{"compound": "Si", "system": "Ge–N defect pair (Ge_Si–N_Si), charge 0, spin 1/2, about C3v symmetry, nucleus: Si with 4 Si at 2.35 to 2.36 Å, 5.86 Å from the atom with the most spin, mean of 3 alike", "method": "PBEsol on HSE06 geometries", "remark": "sensitive to the k-mesh; the isotropic part lacks core polarization", "isotropic ²⁹Si hyperfine coupling a [MHz]": -18.8, "axial ²⁹Si hyperfine coupling b (A∥ = a + 2b) [MHz]": -1.88}